Simulation summary

wurtzite gallium(III) nitride [P63mc], Mo in an interstitial position, in the growth that favours it most, with chemical potentials relative to the elements of -0.16 eV for Mo; r2SCAN with HSE06 band edges (remark: a lower state may be missing; not checked against measurements); formation energy at the VBM for charge state +2 4.26 eV; formation energy at the VBM for charge state +1 6.71 eV; defect formation energy E^f for a mid-gap Fermi level 7.47 eV